Calculated properties

Compound; Case; Method; Remark; Quadrupole coupling C_Q of ⁷¹Ga [MHz]; Field-gradient asymmetry η
non-crystalline InGaZnO4 formed by cooling at 270 kelvin per picosecond; "Ga atom (bonded to 5 O; 3.78 Å from the defect) at an O vacancy holding one H (charge +1; as H on metal; the missing O was bonded to 2 In and 2 Ga; nearest metals Ga at 1.9 Å, In at 2.2 Å, Ga at 2.6 Å, In at 2.8 Å and In at 3.5 Å)"; r²SCAN; "such values missed their lab check; a learned potential made the glass"; -19.7; 0.81